HSE06 predicts that SnGe₄CSi₁₄ [P1, triclinic] (remark: doubtful: it includes the strain energy of another functional's geometry) has a mixing energy relative to Ge₂CSi₇ and SnGe₂Si₇ in the P1 structure of 3.437 meV/atom.